DFT results

## bare W(110) versus amorphous Si3N4 with 4.3 NH2 and 4.3 NH per nm², initial uptake of HfCl4 after the inhibitor bis(dimethylamino)dimethylsilane (100 Pa; a layer with a one-molecule gap in each cell wherever it stays), precursor at 10 Pa
transition-state theory on r2SCAN+rVV10 (no better than guessing on published processes) results
remark: this method missed its lab check on sticking probabilities; first steps on ideal surfaces, not a film's selectivity; one patch of a glass that a learned potential made; the slab has a lower form; this approach missed its lab check on selectivity; uptake on Si3N4 may be too high; uptake on W(110) may be too high
log10 of the uptake rate on W(110) over that on Si3N4 (150 °C): 0.0
log10 of the uptake rate on W(110) over that on Si3N4 (250 °C): 0.0
log10 of the uptake rate on W(110) over that on Si3N4 (350 °C): 0.0